{"compound": "Ca₂GaBi₄", "space_group": "No. 139", "system": "neutral vacant calcium site (VCa), 28-atom cell, from the pure elements", "method": "r2SCAN+SOC", "formation energy [eV]": 2.21}
{"compound": "Sr₂AuZn₃", "space_group": "No. 69", "system": "neutral vacant zinc site (VZn) (site 2 of 2), 36-atom cell, from the pure elements", "method": "MACE-MPA-0 (machine-learned potential)", "formation energy [eV]": 0.71}
{"compound": "CaCO3", "space_group": "P-1", "system": "neutral C interstitial, 30-atom cell, from the pure elements", "method": "HSE06 hybrid DFT", "remark": "doubtful: it includes the strain energy of another functional's geometry", "formation energy [eV]": 4.31}
{"compound": "ScHfSb", "space_group": "P4/nmm", "system": "neutral Sb-on-Sc antisite, 24-atom cell, from the pure elements", "method": "TM", "remark": "doubtful: it includes the strain energy of another functional's geometry", "formation energy [eV]": 2.41}
{"compound": "Fe₃CoPd₂Ni₆", "space_group": "No. 6", "system": "neutral nickel on the palladium site (NiPd) (next to 2 Co, 4 Fe, 4 Ni and 2 Pd), 24-atom cell, from the pure elements", "method": "r2SCAN meta-GGA", "formation energy [eV]": -0.08}
{"compound": "In₄Al₃P₄As₃", "space_group": "No. 1", "system": "neutral phosphorus on the indium site (PIn) (site 4 of 4), 28-atom cell, from the pure elements", "method": "rev-vdW-DF2", "remark": "doubtful: it includes the strain energy of another functional's geometry", "formation energy [eV]": 2.05}
{"compound": "Bi₄Sb₂SeTe₈", "space_group": "No. 156", "system": "neutral vacant bismuth site (VBi) (site 2 of 4), 45-atom cell, from the pure elements", "method": "r2SCAN+D3(BJ)", "formation energy [eV]": 2.47}
{"compound": "Mg₅P₈", "space_group": "No. 12", "system": "neutral magnesium on the phosphorus site (MgP) (site 1 of 3), 26-atom cell, P-rich", "method": "r2SCAN-L", "remark": "doubtful: it includes the strain energy of another functional's geometry", "formation energy [eV]": 4.22}
{"compound": "Rb4AuBr3", "space_group": "Cmmm", "system": "neutral Br vacancy (site 2 of 2), 32-atom cell, from the pure elements", "method": "HSE06 hybrid DFT", "remark": "doubtful: it includes the strain energy of another functional's geometry", "formation energy [eV]": 4.17}
{"compound": "Mo₆IrPt", "space_group": "No. 200", "system": "neutral iridium on the platinum site (IrPt), 32-atom cell, from the pure elements", "method": "DFT (PBEsol)", "formation energy [eV]": 0.02}
{"compound": "ordered Zr₀.₅Ti₀.₅FeIrAl", "space_group": "No. 115", "system": "neutral iridium on the aluminum site (IrAl) (site 1 of 2), 32-atom cell, from the pure elements", "method": "DFT (PBEsol)", "remark": "doubtful", "formation energy [eV]": 2.47}
{"compound": "SrPtAu11", "space_group": "P-1", "system": "neutral Au vacancy (site 2 of 7), 26-atom cell, from the pure elements", "method": "vdW-DF3-opt1", "remark": "doubtful: it includes the strain energy of another functional's geometry", "formation energy [eV]": 0.98}